Si, Au on a lattice site paired with Na at an interstitial site (Au_{Si}–Na_{i}), total magnetization (μB): 0 for q = 0, 1 for q = -1, metastable minimum for q = 0 by DD-r2SCAN (remark: the spin is unsure) -> ΔQ in the one-dimensional configuration coordinate diagram (0/-1) 3.00 amu^½ Å, largest atomic displacement between the 0 and -1 charge states 0.20 Å
4H-SiC, Mg dopant on a Si site paired with a Mg dopant on a Si site (MgSi–MgSi), both on k sites of Si, spin moment 2 μB in charge state -2 and 1 μB in charge state -3 by DFT-r2SCAN (remark: the spin is unsure; the pair isn't bound at some charges) -> ΔQ in the one-dimensional configuration coordinate diagram (-2/-3) 0.45 amu^½ Å, largest atomic displacement between the -2 and -3 charge states 0.03 Å